r2SCAN+rVV10 gives a (0001) slab of Sn$_{2}$CdAs$_{2}$ (R-3m) (Sn termination above As) a work function of 4.48 eV. r²SCAN predicts that a (100) slab of Al$_{2}$Ho$_{3}$ (P4$_{2}$/mnm) (half a plane of Ho termination above 2 Al) has a work function of 3.33 eV. r²SCAN predicts that a (001) slab of Ni$_{5}$La$_{2}$C$_{3}$ (P4/mbm) (Ni$_{4}$C$_{3}$ termination above La$_{2}$Ni) has a work function of 4.96 eV. r²SCAN predicts that a (011) slab of Cu$_{2}$Lu (Imma) (LuCu termination above Cu) has a work function of 3.26 eV. r2SCAN+rVV10 predicts that the (110) surface of LaBi (Fm-3m) (ending in LaBi over LaBi) has a work function of 3.58 eV. r²SCAN gives a (011) slab of Mo$_{5}$Ta$_{3}$ (Immm) (Mo termination above Mo, Ta, Mo and Mo) a work function of 4.30 eV. r²SCAN predicts that a (010) slab of Rh$_{5}$RuY$_{6}$ (Cmmm) (Y$_{2}$Rh$_{2}$ termination above Y$_{2}$RuRh) has a work function of 3.57 eV. r²SCAN gives a (001) slab of AlMnFe$_{2}$ (I4mm) (2 Fe termination above MnAl) a work function of 4.61 eV. r²SCAN gives a (010) slab of NiScB$_{4}$ (Pbam) (B termination above B and Sc) a work function of 5.23 eV. r²SCAN predicts that a (10-14) slab of Ti$_{7}$Cu$_{4}$S$_{16}$ (R3m) (CuTi$_{3}$S$_{8}$ termination above 2 Cu) has a work function of 5.57 eV. r²SCAN gives the (110) surface of Sc6Pd7Al16 (Fm-3m) (ending in half a plane of Al over Sc2Pd3Al8) a work function of 4.29 eV. r²SCAN predicts that a (110) slab of Cu$_{5}$Zr (F-43m) (half a plane of Cu termination above ZrCu$_{3}$) has a work function of 4.46 eV. r²SCAN gives the (001) surface of Ti5Si3 (I4/mcm) (ending in 2 Ti over TiSi2) a work function of 3.55 eV. Experimentally, Ti5Si3 (P63/mcm) has a work function of 3.71 eV. r²SCAN gives a (100) slab of AlCuPt$_{2}$ (P4/mmm) (PtCu termination above PtAl) a work function of 4.86 eV. r²SCAN gives a (110) slab of Pd$_{7}$Mn (Cmmm) (Pd termination above Pd, Pd, Pd and Mn) a work function of 4.82 eV. r²SCAN gives a (0001) slab of CuGePS (R3m) (P termination above Ge) a work function of 5.27 eV. r2SCAN+rVV10 predicts that a (001) slab of InAsS (P2$_{1}$/m) (S termination above In) has a work function of 5.17 eV. r²SCAN gives the (010) surface of WCo3 (Pmmn) (ending in half a plane of Co over WCo) a work function of 4.51 eV. r²SCAN predicts that a (11-20) slab of Bi$_{2}$Ti$_{6}$As (P-62m) (Ti termination above 2 Ti, Ti and Bi$_{2}$As) has a work function of 3.75 eV. r2SCAN+rVV10 gives a (10-11) slab of Eu$_{3}$As$_{2}$S$_{8}$ (R-3c) (Eu termination above S) a work function of 3.86 eV. r²SCAN gives a (001) slab of Pt$_{2}$SrSb$_{2}$ (P4/nmm) (Pt termination above 2 Sb) a work function of 4.67 eV. r²SCAN predicts that a (100) slab of Sn$_{2}$Mg$_{4}$Ca (P4$_{2}$/mnm) (Mg termination above Mg and Sn) has a work function of 3.61 eV. r²SCAN predicts that a (11-20) slab of Nb$_{3}$AsTe$_{3}$ (P6$_{3}$/m) (Te termination above NbTe$_{2}$, Nb and Nb) has a work function of 4.86 eV. r²SCAN gives the (001) surface of La2Y3Si4 (P21/c) (ending in La over 2 Si) a work function of 3.25 eV.